First-principles data

gadolinium(II) chloride (GdCl$_2$) (R3m) by r2SCAN+rVV10 → hole mass (in the ab plane) 0.52 m_e, hole mass (along c) 1.1 m_e
barium hafnium sulfide (BaHfS$_3$) (P4/mbm) by r2SCAN → hole mass (in the ab plane) 1.4 m_e, hole mass (along c) 0.44 m_e
TlBaO$_2$Br (Cmcm) by r2SCAN → hole mass (along b) 2.1 m_e, hole mass (along c) 2.2 m_e, hole mass (along a) 5.9 m_e
K$_3$Y$_2$PuO$_6$ (C2/m) by r2SCAN → hole mass (at 3° from a) 49 m_e
LaPtCl (R$\bar{3}$m) by r2SCAN+rVV10 → hole mass (in the ab plane) 2.0 m_e, hole mass (along c) 3.2 m_e
Cs$_2$CoSiO$_4$ (Cmc2$_1$) by r2SCAN+U → hole mass (along c) 6.0 m_e, hole mass (along a) 11 m_e
PaOSeI (R3m) by r2SCAN+rVV10 → hole mass (in the ab plane) 0.55 m_e, hole mass (along c) 2.7 m_e
α-dizirconium oxide phosphate (C2/m) by r2SCAN → hole mass (along b) 1.9 m_e, hole mass (at 13° from a) 8.7 m_e, hole mass (at 13° from the normal to the ab plane) 22 m_e
PbHfSi$_2$O$_7$ (C2) by r2SCAN → hole mass (at 22° from [101]) 1.3 m_e, hole mass (along b) 2.0 m_e, hole mass (along [10−1]) 15 m_e
Ti$_{11}$O$_{14}$ (P$\bar{1}$) by r2SCAN+U → hole mass (along [1−10]) 0.92 m_e
Rb$_2$ZnSi$_2$O$_6$ (C222$_1$) by r2SCAN → hole mass (along b) 4.3 m_e, hole mass (along c) 6.2 m_e, hole mass (along a) 8.1 m_e
MgCO$_3$·3H$_2$O nesquehonite by r2SCAN+rVV10 → hole mass (along b) 7.1 m_e
Ba5P4 (Pnma) by r2SCAN+rVV10 → hole mass (along c) 0.55 m_e, hole mass (along a) 0.97 m_e, hole mass (along b) 7.0 m_e
C5H6N2OS (P21/c) by r2SCAN+rVV10 → hole mass (at 3° from c) 2.0 m_e, hole mass (along b) 2.4 m_e, hole mass (at 3° from the normal to the bc plane) 10 m_e
CrSiF$_6$ (P$\bar{1}$) by r2SCAN+U → hole mass (at 13° from [01−1]) 14 m_e
RbTmMo$_2$O$_8$ (C2/c) by r2SCAN → hole mass (at 19° from [101]) 2.5 m_e, hole mass (at 5° from [10−1]) 4.3 m_e, hole mass (along b) 38 m_e
AlIrCl$_6$ (C2) by r2SCAN+rVV10 → hole mass (at 2° from [10−1]) 2.5 m_e, hole mass (along b) 3.0 m_e, hole mass (along [101]) 3.1 m_e
RaAg$_2$GeSe$_4$ (I222) by r2SCAN+rVV10 → hole mass (along b) 0.33 m_e, hole mass (along a) 0.37 m_e, hole mass (along c) 0.57 m_e
K$_2$AgSb (Cmcm) by r2SCAN+rVV10 → hole mass (along c) 1.9 m_e, hole mass (along a) 1.9 m_e, hole mass (along b) 2.2 m_e
K$_3$MgCd$_2$Cl$_9$ (P$\bar{3}$m1) by r2SCAN+rVV10 → hole mass (in the ab plane) 2.5 m_e, hole mass (along c) 3.6 m_e
Mg2CrTaN4 (P2/m) by r2SCAN → hole mass (at 12° from a) 0.80 m_e, hole mass (along b) 2.0 m_e, hole mass (at 12° from the normal to the ab plane) 2.2 m_e
TbDyNBrCl$_2$ (C2/m) by r2SCAN+rVV10 → hole mass (along b) 0.84 m_e
LiMnInBr$_4$ (P2$_1$/m) by r2SCAN+U+rVV10 → hole mass (at 4° from c) 0.71 m_e, hole mass (along b) 4.5 m_e, hole mass (at 4° from the normal to the bc plane) 5.4 m_e
CsTiAt3 (P63/mmc) by r2SCAN+rVV10 → hole mass (in the ab plane) 4.0 m_e, hole mass (along c) 1.9 m_e